## Al7BN8 [Cm, #8], Re on the B site, ordered phase of the alloy
HSE06 results
remark: spin-orbit coupling matters here, and is left out; less sure for a partly filled d or f shell; a charge may not be stable; the host's gap may be too narrow
(4+/3+) transition level above the valence band: 0.05 eV
(4+/3+) transition level below the conduction band: 4.99 eV

## gas-phase dissociative electron attachment e⁻ + Ni(vtms)(CO)3 → Ni(CO)3⁻ + SiMe3(vinyl), vtms: vinyltrimethylsilane
B2GP-PLYP-D3(BJ)//ωB97X-D3(BJ) results
remark: not checked against measurements; spin-contaminated
E_th (thermochemical, 0 K): 0.41 eV

## Me-amd adsorbed on Al-terminated NiAl(100), Me-amd: N,N'-dimethylacetamidinate
rev-vdW-DF2 results
net Bader charge of the adsorbate: -2.41 e
change in work function due to adsorption of one adsorbate per 1.0 nm²: -0.65 eV
highest adsorbate normal-mode frequency (harmonic approximation): 2997 cm-1

## bare InP(110), C atom (bonded to 3 H and N; one of 8 alike) of intact adsorbed Hf(NMe2)4, coverage 0.68 per nm²
r2SCAN ΔSCF on r2SCAN+rVV10 geometries results
remark: its lab check passed, but had no case like this
binding energy E_b of the carbon 1s level with respect to the vacuum level of the surface without adsorbates (calibrated to one measured line): 290.40 eV

## a-InZnO (In:Zn = 5:1), O atom (neighbours In at 2.12 Å (which has 5 O), In at 2.18 Å (5 O), In at 2.18 Å (6 O), In at 2.24 Å (6 O)), defect-free quenched configuration #5, spectral broadening 1 eV, measured ZnO peak used as the energy calibration standard
LAK with a full core hole on r2SCAN geometries results
remark: such values missed their lab check; a learned potential made the glass
O K-edge absorption onset at a cross section of 0.25 Mb: 531.45 eV
O K-edge XAS centroid (528–548 eV): 538.44 eV
energy of the 1st of 2 peaks in the oxygen K-edge X-ray absorption spectrum: 533.3 eV
energy position of oxygen K-edge XANES peak 2 of 2: 540.4 eV

## the reaction HI* → H* + I* on Ir(111) precovered with 2.9 CH2CHCH2 per nm², 1.03 nm² cell
rev-vdW-DF2 results
remark: this method missed its lab check on clean surfaces' barriers; no saddle, as the path falls straight to the products
maximum energy along the proposed path relative to the separately adsorbed products: 1.65 eV

## wurtzite CdS [P63mc], Bi on S's site
r2SCAN+rVV10 with HSE06 band edges results
remark: this method missed its lab check on levels
zero-phonon energy for hole capture at a centre of charge -1: 1.46 eV
structural relaxation energy after a defect of charge -1 captures a hole: 0.34 eV
mean energy of the phonons coupled to hole capture by a centre of charge -1: 21 meV
lower bound on the HR factor for hole capture at charge -1: 16.3
classical hole capture barrier from the configuration coordinate diagram (initial charge -1): 0.92 eV
full width at half maximum of the emission band at room temperature for hole capture at charge -1: 0.32 eV

## 4H-SiC, Al on the Si site complexed with B on the C site, lowest-energy configuration for each charge state
HSE06 results
remark: not checked against measurements
formation energy relative to the unstrained crystal at -1.5% hydrostatic volume strain, defect charge 0: 179 meV
formation energy relative to the unstrained crystal at +1.5% hydrostatic volume strain, defect charge 0: -179 meV
E_form(ε_biax = -2%) − E_form(ε_biax = 0), (001) plane, q = 0: 284 meV
E_form(ε_biax = +2%) − E_form(ε_biax = 0), (001) plane, q = 0: -377 meV
formation energy at -1% strain under [100] uniaxial stress relative to the unstrained crystal, charge state 0, energetically most favourable orientation: 8 meV
formation energy at +1% strain under [100] uniaxial stress relative to the unstrained crystal, charge state 0, energetically most favourable orientation: -139 meV